Calculated properties

With PET-OMAD-S (machine-learned potential), we obtain for BaSrSi4 (I-4m2) an elastic constant C44 of 31.93 GPa.
Calculations on the monoclinic CoFe(0 1 0) surface (P2₁/m) (t_film = 16.0 Å) with DFT (PBEsol) (remark: doubtful: it includes the strain energy of another functional's geometry) yield a surface energy of 2.9 J/m2.
Calculations on Hf_{Na} in cubic Laves phase NaAu₂ (site fraction 1/8) with optB86b-vdW (remark: doubtful: it includes the strain energy of another functional's geometry) yield a substitution energy of 1.5 eV.
Calculations on Ge_{Al} in cubic Laves phase yttrium dialuminide (site fraction 1/16) with DFT (PBEsol) yield a density of states within about 0.4 eV of the Fermi level of 0.481 states/eV per atom.
With DFT (LDA), we obtain for a neutral Si vacancy (next to 3 Mo, 5 Si and 2 W) in WMoSi4 (Cmmm) (48-atom cell) a density of states within about 0.4 eV of the Fermi level of 0.250 states/eV per atom.
With vdW-DF2, we obtain for the orthorhombic TiVO₄(0 1 0) surface (Cmmm) (t_film = 9.9 Å) (remark: doubtful: it includes the strain energy of another functional's geometry) a surface energy of 0.6 J/m2.
With DFT (PBEsol), we obtain for the tetragonal TiAgAl₂(1 1 0) surface (P4/mmm) (t_film = 8.1 Å) a density of states within about 0.2 eV of the Fermi level of 0.678 states/eV per atom.
Calculations on Cd_{Ga} in cubic PtGa (P2₁3) (site fraction 1/16) with MACE-MPA-0 (machine-learned potential) yield a substitution energy of 0.9 eV.
With DFT (r2SCAN), we obtain for monoclinic PdNiSi₂ (P2₁/m) a density of states within about 0.2 eV of the Fermi level of 0.289 states/eV per atom.
With DFT (PBE), we obtain for cubic CsKNaAlH₆ (F4̄3m) a mean electron mass of 0.39 m_e.
With DFT (PBEsol), we obtain for Cs2SnGeBr6 (P4/mmm) a volume of 36 Å³/atom.
Calculations on a sheet of PbSnO2 (P4/nmm) (2 layers) with revPBE+D3(BJ) yield an electron affinity of 3.3 eV.
With DFT (LDA), we obtain for Mg_{Cu} in copper (Cu) (site fraction 1/27) (remark: doubtful) a density of states within about 0.4 eV of the Fermi level of 0.273 states/eV per atom.
Calculations on the hexagonal NaHg₂(101̄0) surface (P6/mmm) (t_film = 4.5 Å) with revPBE (remark: doubtful) yield a density of states within about 0.2 eV of the Fermi level of 0.216 states/eV per atom.
With DFT (LDA), we obtain for a neutral Cu vacancy (next to 1 Br, 3 Cl and 1 Cu) in Cu2ClBr (P213) (32-atom cell, from the pure elements) a defect formation energy of -0.5 eV.
With DFT (r2SCAN), we obtain for neutral V_{S} in O3-type sodium thiochromite (28-atom supercell, elemental reference states) a defect formation energy of 3.7 eV.